DFT results

With r2SCAN shifted to the HSE06 gap, we obtain for BaB2C2 [I4/mcm] a refractive index at long wavelengths of 3.27, an electronic permittivity of 10.7, a refractive index at 589 nm of 1.98, a birefringence at long wavelengths of 0.899, a birefringence at 589 nm of 0.462 and an onset of direct absorption at 1 per μm of 1.44 eV.
Calculations on PuP2O6F2 [C2/m, no. 12] with r2SCAN+rVV10 shifted to the HSE06 gap yield a refractive index at long wavelengths of 1.66, an electronic permittivity of 2.77, a refractive index at 589 nm of 1.69, a birefringence at long wavelengths of 0.115, a birefringence at 589 nm of 0.138 and a Abbe number of 31.
With r2SCAN shifted to the HSE06 gap, we obtain for cubic strontium stannate [Pm-3m, no. 221] a refractive index at long wavelengths of 1.89, an electronic permittivity of 3.59, a refractive index at 589 nm of 1.93, a Abbe number of 36, an onset of direct absorption at 1 per μm of 3.99 eV and a calculated onset above band gap of 0.84 eV.
With r2SCAN+U shifted to the HSE06 gap, we obtain for NH4VP2O7 [P21/c, no. 14] a refractive index at long wavelengths of 1.65, an electronic permittivity of 2.71, a refractive index at 589 nm of 1.67, a birefringence at long wavelengths of 0.049, a birefringence at 589 nm of 0.058 and a Abbe number of 38.
With r2SCAN+U+rVV10 shifted to the HSE06 gap, we obtain for NaFe2Cl6 [C2, no. 5] a refractive index at long wavelengths of 1.80, an electronic permittivity of 3.25, a refractive index at 589 nm of 1.87, a birefringence at long wavelengths of 0.041, a birefringence at 589 nm of 0.083 and an onset of direct absorption at 1 per μm of 2.64 eV.
With r2SCAN+rVV10 shifted to the HSE06 gap, we obtain for KAuSe [Cmcm, no. 63] a refractive index at long wavelengths of 2.28, an electronic permittivity of 5.21, a refractive index at 589 nm of 2.43, a birefringence at long wavelengths of 0.409, a birefringence at 589 nm of 0.488 and a Abbe number of 11.
Calculations on LuY7O12 [I212121] with r2SCAN shifted to the HSE06 gap yield a refractive index at long wavelengths of 1.89, an electronic permittivity of 3.57, a refractive index at 589 nm of 1.92, a birefringence at long wavelengths of 0.001, a birefringence at 589 nm of 0.001 and a Abbe number of 45.
Calculations on KLiSeF6 [P312, no. 149] with r2SCAN shifted to the HSE06 gap yield a refractive index at long wavelengths of 1.57, an electronic permittivity of 2.47, a refractive index at 589 nm of 1.60, a birefringence at long wavelengths of 0.011, a birefringence at 589 nm of 0.011 and a Abbe number of 31.
Calculations on NaTlSiF6 [P312, no. 149] with r2SCAN shifted to the HSE06 gap yield a refractive index at long wavelengths of 1.46, an electronic permittivity of 2.14, a refractive index at 589 nm of 1.48, a birefringence at long wavelengths of 0.000, a birefringence at 589 nm of 0.001 and a Abbe number of 50.
Calculations on CsRb2MoF6 [P21/c] with r2SCAN+U shifted to the HSE06 gap yield a refractive index at long wavelengths of 1.51, an electronic permittivity of 2.28, a refractive index at 589 nm of 1.52, a birefringence at long wavelengths of 0.005, a birefringence at 589 nm of 0.005 and a Abbe number of 65.
With r2SCAN+rVV10 shifted to the HSE06 gap, we obtain for HfCl4 (hafnium tetrachloride) [P2/c, no. 13] a refractive index at long wavelengths of 1.87, an electronic permittivity of 3.50, a refractive index at 589 nm of 1.91, a birefringence at long wavelengths of 0.074, a birefringence at 589 nm of 0.084 and a Abbe number of 30.
Calculations on AgVCl6 [R-3, no. 148] with r2SCAN shifted to the HSE06 gap yield a refractive index at long wavelengths of 3.10, an electronic permittivity of 9.63, a refractive index at 589 nm of 2.09, a birefringence at long wavelengths of 0.164, a birefringence at 589 nm of 0.511 and an onset of direct absorption at 1 per μm of 1.29 eV.